Computed values

Formula  Space group  System  Functional  Result
Heusler Co2MnGa  Fm-3m  Pt substituting for Co, 1 in 16  r2SCAN meta-GGA  DOS within ~0.4 eV of E_F 0.738 states/eV per atom; spin polarisation of the electronic states near the Fermi level 4.83 %; net spin magnetization integrated over the cell 36.2 Bohr magnetons; maximum local spin moment 3.110 Bohr magnetons
monoclinic Mg3Cu8In  Cm  Li substituting for Cu (Li_{Cu}) (site 1 of 4), substituted fraction x = 1/24  HSE06 hybrid DFT  DOS within ~0.4 eV of E_F 0.328 states/eV per atom
hexagonal Sc10Ga3Bi3  P-62m  neutral Bi self-interstitial (Bi_{i}), supercell of 32 atoms  HSE06 hybrid DFT  DOS within ~0.4 eV of E_F 0.567 states/eV per atom
YTa7Se4  Imm2  far pair  r²SCAN+D3(BJ)  DOS within ~0.4 eV of E_F 0.437 states/eV per atom; pair association energy (negative favors association) -2.943 eV
tetragonal La3Rh2C2N3  I4/mmm  Si substituting for C (Si_{C}), substituted fraction x = 1/10  SOGGA  DOS within ~0.4 eV of E_F 0.297 states/eV per atom
cubic Mg6GaO8  Fm-3m  -  vdW-DF-C09  DOS within ~0.4 eV of E_F 0.540 states/eV per atom
tetragonal Y2IrPt3Al4  P-4m2  neutral Al-site vacancy (V_{Al}) (site 2 of 3), supercell of 40 atoms  r²SCAN+SOC  DOS within ~0.4 eV of E_F 0.490 states/eV per atom
hexagonal VNbO4  P-6m2  neutral Nb-site vacancy (v_{Nb}), supercell of 24 atoms  HSE06+D3(BJ)  DOS within ~0.4 eV of E_F 0.124 states/eV per atom; spin polarisation of the electronic states near the Fermi level -59.50 %; net spin magnetization integrated over the cell 5.1 Bohr magnetons; maximum local spin moment 0.973 Bohr magnetons
HfTiBi  Pnma  neutral Bi vacancy, 24-atom cell  DFT (PBEsol)  DOS within ~0.4 eV of E_F 0.921 states/eV per atom
orthorhombic Ba2SiGe3  Imm2  -  DFT-LDA  DOS within ~0.4 eV of E_F 0.496 states/eV per atom
NbVMo3  C2/c  -  HSE06 hybrid DFT  DOS within ~0.4 eV of E_F 0.498 states/eV per atom
Pt3Al  Pm-3m  -  WC+SOC  DOS within ~0.4 eV of E_F 0.594 states/eV per atom